Formula  Method  Remark  Result
amorphous SiON (37.5 at.% Si, 37.5 at.% O and 25 at.% N)  a learned potential  -  density ρ 2.625 g cm⁻³; number density 78.90 atoms/nm³; average cation coordination 3.998
amorphous Fe-Ta-B (16 at.% Ta and 12 at.% B, balance Fe)  r2SCAN  a learned potential made the glass  density ρ 9.708 g cm⁻³; mean coordination 12.4; mean bond length 2.581 Å; energy of formation 0.0653 eV atom⁻¹
amorphous Al-B-O (cation ratio Al:B = 68:32)  r2SCAN  a learned potential made the glass  low-frequency dielectric constant 6.93
amorphous Si46S40Te14  r2SCAN+rVV10  a learned potential made the glass  density ρ 2.530 g cm⁻³; Young modulus 24.2 GPa; mean coordination 2.92; mean bond length 2.275 Å; energy of formation -0.318 eV atom⁻¹
amorphous Nb38Te62 oxide  r2SCAN+rVV10  a learned potential made the glass  density ρ 5.056 g cm⁻³; Young modulus 53.9 GPa; average cation CN 4.62; mean bond length 1.963 Å; energy of formation -1.83 eV atom⁻¹
amorphous In71Mg29 oxide  r2SCAN with HSE06's shift  a learned potential made the glass  refractive index at a wavelength of 633 nm 2.045
amorphous Sb22Ge7Se71  r2SCAN  a learned potential made the glass  low-frequency dielectric constant 16.9
amorphous Si59Al41 oxide  r2SCAN  a learned potential made the glass  ΔE_f -2.962 eV atom⁻¹
amorphous hafnium barium oxide (Hf₀.₆Ba₀.₄O₁.₆)  r2SCAN+rVV10  a learned potential made the glass  density ρ 7.326 g cm⁻³; Young modulus 79.7 GPa; average cation CN 6.27; mean bond length 2.380 Å; energy of formation -3.55 eV atom⁻¹
amorphous La-Al-O (cation ratio La:Al = 65:35)  r2SCAN  a learned potential made the glass  low-frequency dielectric constant 19.4
amorphous ZrHfSiYON (19.9 at.% Zr, 6 at.% Hf, 6 at.% Si, 3.6 at.% Y, 54.8 at.% O and 9.7 at.% N)  r2SCAN+rVV10  a learned potential made the glass  density ρ 5.707 g cm⁻³; Young modulus 130 GPa; average cation CN 5.90; mean bond length 2.101 Å; energy of formation -3.25 eV atom⁻¹
amorphous Hf62La30Ta8 oxide  r2SCAN+rVV10  a learned potential made the glass  density ρ 8.230 g cm⁻³; Young modulus 114 GPa; average cation CN 6.50; mean bond length 2.224 Å; energy of formation -3.70 eV atom⁻¹